First-principles data

gaseous c-C4H3F5⁺, doublet, cation of: 1,1,2,2,3-pentafluorocyclobutane by ωB97X-D3(BJ) → zero-point energy 1.944 eV
gaseous InFI2⁺, doublet, cation of: fluorodiiodoindium by ωB97X-D3(BJ) → zero-point energy 0.083 eV
gaseous NbO2F⁻, doublet, anion of: fluorodioxoniobium by ωB97X-D3(BJ) → zero-point energy 0.192 eV
gaseous VF3⁻, quartet, anion of: vanadium trifluoride by ωB97X-D3(BJ) → zero-point energy 0.129 eV
gaseous SiHF2Cl⁻, doublet, anion of: chlorodifluorosilane by ωB97X-D3(BJ) (remark: the ion is at best metastable) → zero-point energy 0.386 eV, ω_min (harmonic) 172 1/cm, highest harmonic frequency ω_max 2120 1/cm
gaseous IrMeCl3⁺, singlet, cation of: trichloro(methyl)iridium by ωB97X-D3(BJ) → zero-point energy 1.124 eV, ω_min (harmonic) 84 1/cm, highest harmonic frequency ω_max 3196 1/cm
gaseous ReBr3⁺, quartet, cation of: rhenium tribromide by ωB97X-D3(BJ) → zero-point energy 0.075 eV
gaseous WCl3⁻, quintet, anion of: tungsten trichloride by ωB97X-D3(BJ) → zero-point energy 0.075 eV